DFT results

We ran PBEsol on SrPb4Se4S (space group Immm) and found that its m<sub>h</sub>* (harmonic average over directions) is 0.163 m_e, its Hill shear modulus is 28.46 GPa, its Hill Young's modulus E<sub>H</sub> is 72.47 GPa, its maximum zone-centre vibrational frequency of the computational cell is 187.2 1/cm, its mixing energy relative to SrPb<sub>4</sub>Se<sub>5</sub> and SrPb<sub>4</sub>S<sub>5</sub> in the Immm structure is 1.538 meV/atom and its Poisson's ratio (Hill) is 0.273.
We ran HSE06 on chalcopyrite CuBS<sub>2</sub> and found that its heat of formation is -0.46 eV per atom.